Computed values

We ran r2SCAN on VGe2 (vanadium digermanide) (Fddd) and found that its bulk modulus is 129 GPa.
We ran r2SCAN on Fe2Ni3Pt2 (C2/m) and found that its field gradient Vzz (Fe) is -2.21 ×10²¹ V/m² and its field gradient's asymmetry (Fe) is 0.63.
We ran r2SCAN on USiPO (Pmc2_1) and found that its nearest neighbours (Si–O) is 1.70 Å, its nearest neighbours (U–O) is 2.29 Å and its nearest neighbours (Si–P) is 2.32 Å.
We ran r2SCAN+rVV10 on Gd6NiTe2 (P-62m) and found that its mean Bader basin volume (Gd) is 23.4 Å³, its mean Bader basin volume (Ni) is 27.6 Å³ and its mean Bader basin volume (Te) is 37.2 Å³.
When HoBr3 (holmium tribromide) (C2/m) is calculated with HSE06 (remark: 4f levels left out), the calculated band gap is 4.88 eV.
When Sr3HoRhO6 (R-3c) is calculated with r2SCAN shifted to the HSE06 gap (remark: 4f levels left out), the onset of direct absorption at 1 per μm is 4.18 eV, the calculated onset above band gap is 0.10 eV, the onset of direct absorption at 10 per μm is 4.40 eV, the direct absorption at 589 nm is 0.00 per μm and the efficiency of an ideal solar cell 0.5 μm thick by direct absorption is 0.0 %.
When PdIr2S4 (Pnma) is calculated with r2SCAN, the electrons per atom (filled shells, Pd 4d) is 8.9, the band centre from the valence band top (filled shells, Pd 4d) is -2.76 eV, the electrons per atom (filled shells, Ir 5d) is 7.6, the band centre from the valence band top (filled shells, Ir 5d) is -2.91 eV, the electrons per atom (filled shells, S 3p) is 4.4 and the band centre from the valence band top (filled shells, S 3p) is -4.40 eV.
When Ag2HgSnTeSe3 (Cm) is calculated with HSE06, the calculated least direct gap is 0.28 eV, the calculated band gap with spin-orbit coupling is 0.22 eV and the calculated least direct gap with spin-orbit coupling is 0.22 eV.